Computed values

Crystal & Symmetry & System & Method & Remark & Result \\
\hline
amorphous SiO$_2$ surface with an OH density of 4.1 nm⁻² & - & reaction [C2H3O2]* + HfCl4 → Cl* + [C2H3O2]HfCl3 at a full inhibitor layer of acetic acid (bound by AcOH + OH* → C2H3O2* + H2O; 3.4 per nm²), cell footprint 1.45 nm² & HSE06-D3(BJ)//r2SCAN+rVV10 & not checked against measurements; one patch of a glass that a learned potential made; the separated products may be too high; the slab has a lower form & overall reaction energy, separated reactants to separated products 0.09 eV \\
bare Si(100), with buckled dimers (p(2×2)) & - & Cl atom (bonded to Si of the surface) of reacted SiMeCl3 (split into CH3Cl2Si (on Si) and Cl (on Si)), coverage 0.85 per nm² & PBEsol ΔSCF on r2SCAN+rVV10 geometries & its lab check passed, but had no case like this; other products may be lower & Cl 2p3/2 core-level binding energy (CLBE, from the surface's pre-adsorption vacuum level, aligned to one measured peak) 204.02 eV \\
AlH$_3$Cl(ads) → AlH$_3$(ads) + Cl(ads) on NiAl(110) with mixed Al/Ni termination & - & - & r2SCAN+rVV10//rev-vdW-DF2 & the same calculation in rev-vdW-DF2 missed its lab check; no saddle was found on the path; the top lies below the separated reactants or products & energy of the highest point on the proposed path relative to the adsorbed reactant 0.55 eV \\
cuprite (red copper oxide) & - & (N$_{O}$ + N$_{O}$) complex, charge -1, D2d symmetry, local vibrational mode: the 2nd highest of 3, 2-fold degenerate & PBEsol at r2SCAN's lattice & its lab check passed, but had no case like this & harmonic wavenumber ν̃ 698 1/cm \\
4H-carborundum & - & S$_{Si}$, ground-state structure at each charge state q & r²SCAN & the same atoms are lower as another defect; not checked against measurements & (2+/1+) CTL above the VBM 1.51 eV; pressure coefficient of the (+2/+1) transition level relative to the valence band maximum 30 meV/GPa; pressure coefficient of the depth of the (+2/+1) charge transition level below the conduction band edge -28 meV/GPa \\
the gas-phase reaction TeHF → Te + HF & - & - & transition-state theory on ωB97M-V//PBE0-D3(BJ) & not checked against measurements; spin-contaminated; the products need a change of spin & log10 of the first-order rate coefficient at the high-pressure limit, in s⁻¹, at 200 °C -7.6; log10 of the first-order rate coefficient at the high-pressure limit, in s⁻¹, at 300 °C -3.9; log10 of the first-order rate coefficient at the high-pressure limit, in s⁻¹, at 400 °C -1.4 \\
an isolated pair of neutral Si and Br atoms & - & lowest electronic state found, relative to the separate atoms & scalar-relativistic MP2 & not checked against measurements & two-body interaction energy at 0.5 Å separation 1011.5 eV; two-body interaction energy at 0.6 Å separation 573.1 eV; two-body interaction energy at 0.7 Å separation 335.2 eV; two-body interaction energy at 0.8 Å separation 209.3 eV; two-body interaction energy at 0.9 Å separation 137.7 eV; two-body interaction energy at 1 Å separation 93.09 eV \\
Si-alloyed BaTiO$_3$ perovskite with 1 Si on the Ti sublattice per 8 formula units & - & stress-free, space group Cm, pseudocubic axes a ≤ b ≤ c, single domain at 0 K and fixed strain & r2SCAN+rVV10 with PBEsol's Born charges and ε∞ & this method missed its lab check; functionals give different space groups; seems to include a switch that may be irreversible; the cell is polar, so this may be a frozen ferroelectric's response & dielectric constant along b between fields of ±1 MV/cm 149; induced polarisation along the b axis at 1 MV/cm, in the stiffer sense 9.32 μC cm⁻²; ESD at 1 MV/cm along b (stiffer bias polarity) 1.29 J/cm³; induced polarization ΔP at E = 1 MV/cm in the more polarizable sense of b 16.95 μC cm⁻²; ESD at 1 MV/cm along b (softer bias polarity) 6.51 J/cm³ \\
gaseous SnF2(NH2)2 & - & name: diamidodifluorotin & ωB97M-V//ωB97X-D3(BJ) & - & Sn(5s) character of the attached electron's orbital at the anion's equilibrium geometry 29 %; Sn(5p) character of the attached electron's orbital at the anion's equilibrium geometry 26 %; N(2p) character of the attached electron's orbital at the anion's equilibrium geometry 23 %; F(2p) character of the attached electron's orbital at the anion's equilibrium geometry 14 %; proportion of the added electron's orbital lying outside the occupied shells of the free atoms at the optimized anion geometry 6 %; RMS radius of the excess-electron orbital in the relaxed anion 2.0 Å \\
a-Ga$_2$O$_3$ & - & Ga atom (bonded to 5 O; 3.38 Å from the defect) at an O vacancy holding two H (charge 0; as two H on metals; the missing O was bonded to 3 Ga; nearest metals Ga at 1.8 Å, Ga at 1.8 Å, Ga at 2.5 Å, Ga at 3.1 Å and Ga at 3.5 Å) & HSE06 on r2SCAN geometries & such values missed their lab check; a learned potential made the glass & C_Q (e²qQ/h) of ⁷¹Ga -15.9 MHz \\
amorphous In-Ga oxide (In:Ga = 1:1) & - & In atom (with a share of the trapped electrons; neighbours O at 2.08, 2.09, 2.16 and 2.20 Å; nearest metal In at 2.93 Å; 2.3 Å from the defect) at an O vacancy (charge 0; the missing O was bonded to 2 In and 1 Ga; nearest metals In at 1.8 Å, In at 2.3 Å, Ga at 3.0 Å, Ga at 3.1 Å and Ga at 3.3 Å) & r²SCAN & such values missed their lab check, which had only other elements; a learned potential made the glass & C_Q (e²qQ/h) of ¹¹⁵In -275 MHz; η (EFG) 0.44 \\
CaF2 & Fm-3m & Ge on Ca's site & G0W0@r2SCAN + r2SCAN relaxation energies & a charge may not be stable; the host's gap may be too narrow; not converged with the cell's size; not checked against measurements & (0/1-) CTL above the VBM 9.72 eV; (1-/2-) CTL above the VBM 9.66 eV \\
elementary step TaBr$_3$* + * → TaBr$_2$* + Br* on Al$_3$Ta(110) with Al termination & - & - & harmonic transition-state theory on optB88-vdW//rev-vdW-DF2 & the same calculation in rev-vdW-DF2 missed its lab check on barriers & log10 of the forward rate coefficient in s⁻¹ at 200 °C 9.6; log10 of the forward rate coefficient in s⁻¹ at 300 °C 10.1; log10 of the forward rate coefficient in s⁻¹ at 400 °C 10.5; base-10 logarithm of the per-site reverse rate constant in s⁻¹ at 300 °C and unit coverages 8.8 \\
non-crystalline In–Ga–Zn oxide with [In]:[Ga]:[Zn] = 4:1:1 & - & In atom (neighbours O at 2.03, 2.07, 2.11 and 2.13 Å; nearest metal Ga at 3.25 Å; 2.49 Å from the defect) at an O vacancy (charge +1; the missing O was bonded to 4 In; nearest metals In at 2.2 Å, In at 2.3 Å, In at 2.5 Å, In at 2.7 Å and Ga at 3.3 Å) & HSE06 on r2SCAN geometries & a learned potential made the glass; it may ionize in a larger cell; this form is never the stable one in HSE06 & N$_s$↑ − N$_s$↓ in the atom's PAW sphere 0.006 electrons; p component of the local spin magnetization in the PAW sphere 0.000 electrons; local d spin magnetization in the PAW sphere 0.001 electrons \\
a C dangling bond (backed by three Si) near the interface of SiO2 on the polar faces of 4H-SiC (model 3) & - & 0.9 Å into the 4H-SiC from interface 2, the C face, (000-1), of 4H-SiC against SiO2 & HISS & one site in one model; the same calculation in HSE06 failed its lab check & thermodynamic transition level ε(0/-1) relative to the 4H-SiC valence band maximum 2.24 eV \\
gas-phase reaction Ga(NH2)3 → Ga(NH2)2 + NH2 & - & - & a collision-limit estimate on ωB97M(2)//PBE0-D3(BJ) & not checked against measurements & log10 of an upper bound on the high-pressure rate constant in s⁻¹ at 200 °C -23.0; log10 of an upper bound on the high-pressure rate constant in s⁻¹ at 300 °C -15.8; log10 of an upper bound on the high-pressure rate constant in s⁻¹ at 400 °C -10.7 \\
the aqueous cleavage of the Ge-H bond of GeH(GeH3)2-H (a cluster model of germanium) by HF2⁻ & - & 1 further explicit water, etchant at 1 mol/L, direct path with no adduct & PBE0-D3(BJ)/SMD//B3LYP-D4 & this method missed its lab check; with so few waters the separated reactants lie too high, so the etchant seems too reactive & G(reactant complex) − G(separated reactants) at 25 °C 32.8 kJ/mol; ΔG‡ vs. separated reactants (Ge–F formation, Ge–H cleavage, H transfer, 25 °C) 133.9 kJ/mol; relative Gibbs energy of the post-reaction complex (25 °C, separated reactants as zero) 41.4 kJ/mol \\
amorphous Al2O3 with 7.2 OH per nm² & - & reaction Ru(tmm)(CO)3 → Ru(tmm)(CO)2* + CO (Ru(tmm)(CO)3 = tricarbonyl(trimethylenemethane)ruthenium) at a full inhibitor layer of acetylacetone (enol) (bound by Hacac + OH* → C5H7O2* + H2O; 3.6 per nm²), 1.11 nm² cell & HSE06-D3(BJ)//r2SCAN+rVV10 & not checked against measurements; a higher saddle may lie on the way; a surface atom is drawn up, over an unknown barrier; an unconfirmed saddle; one patch of a glass that a learned potential made; the slab has a lower form & transition-state energy relative to the separated reactants 2.36 eV; activation energy from the adsorbed state 2.94 eV; ΔE$_{TS}$, inhibited minus uninhibited surface, each at its best site 1.61 eV \\
sellaite (magnesium difluoride) & - & Ge$_{Mg}$ & r²SCAN & - & unpaired electron count at charge +2 0.0; unpaired electron count at charge 0 0.0; unpaired electron count at charge -1 1; local magnetic moment on the Ge atom in charge state -1, within its PAW sphere 0.40 μB \\
a-GaZnO (Ga:Zn = 1:5) & - & Ga atom (neighbours O at 1.82, 1.82 and 1.83 Å; nearest metal Ga at 2.90 Å; 1.79 Å from the defect) at an O vacancy (charge +1; the missing O was bonded to 2 Ga and 1 Zn; nearest metals Ga at 1.8 Å, Ga at 2.0 Å, Zn at 2.6 Å, Zn at 3.0 Å and Zn at 3.4 Å) & HSE06 on r2SCAN geometries & not checked against measurements; a learned potential made the glass; this method's Ga and In couplings were 30 to 70% too small in two measured radicals; the isotropic part lacks core polarization; this form is never the stable one in HSE06 & ⁶⁹Ga isotropic hyperfine coupling constant 561 MHz; ⁶⁹Ga hyperfine tensor eigenvalue closest to zero 512 MHz; principal ⁶⁹Ga HFCC (middle in magnitude) 515 MHz; ⁶⁹Ga hyperfine coupling A$_{zz}$ (largest-magnitude principal value) 656 MHz \\
aqueous cleavage of the Si-O bond of Si(OH)2-O in the ring Si(OH)2O(Si(OH)2O)3 (a cluster model of SiO2) by HF2⁻ & - & 3 additional explicit H₂O, etchant at 1 mol L⁻¹, associative reaction path & PBE0-D3(BJ)/SMD//B3LYP-D4 & this method missed its lab check; the change with temperature is unreliable & base-10 logarithm of the per-bond Eyring rate in s⁻¹ at 80 °C and an etchant concentration of 1 mol L⁻¹ 4.7 \\
low-density non-crystalline InGaZnO$_4$ (mass density 5.53 g/cm³) & - & hydroxyl's O at interstitial H (charge +1) & LAK with a full core hole on r2SCAN geometries & such values missed their lab check; a learned potential made the glass; some sites aren't minima in HSE06; some sites include a lasting rearrangement of the glass & O K-edge NEXAFS centroid position over 528–548 eV, highest among 16 sites, after broadening by 1 eV and aligning to the peak measured for ZnO 539.78 eV; O K-edge NEXAFS centroid variability between sites (1 SD, n = 16) 0.22 eV; O K-edge XANES onset energy shift with respect to the same atom in the defect-free host, 16-site average 1.64 eV; defect-induced shift of the O K-edge XAS onset for the same atom (lowest of 16 sites) 0.89 eV; shift of the O K-edge absorption threshold with respect to the same atom in the absence of the defect, maximum across 16 sites 2.39 eV; 1σ width of the distribution of O K-edge absorption onset shifts over 16 sites 0.36 eV \\
aqueous oxidation of the Si-Si bond of SiH(GeH3)(SiH3)-SiH3 (a cluster model of SiGe) by peracetic acid & - & 3 extra explicit waters, c(etchant) = 1 mol/L, oxidation in one step & ωB97M-V/SMD//B3LYP-D4 & this method missed its lab check & electronic complexation energy (reactant complex minus separated reactants) -32.0 kJ/mol; electronic energy of the transition state relative to the separated reactants (2 Si-O bonds form, Si-Si breaks, O-O breaks and 4 H transfers) 57.8 kJ/mol; electronic energy ΔE of the product complex referenced to the free reactants -520.1 kJ/mol \\
fourth transition state in the aqueous cleavage of the Si-O bond of Si(OH)3-OB(OH)3⁻ (a cluster model of borosilicate glass) by HF with H3O⁺ & - & 3 further explicit waters, etchant at 1 mol/L, its parts already together, associative path; at this point: H transfer & B3LYP-D4/C-PCM & - & Si-O bond distance (bond to the leaving group) 1.869 Å; imaginary frequency magnitude 327 1/cm \\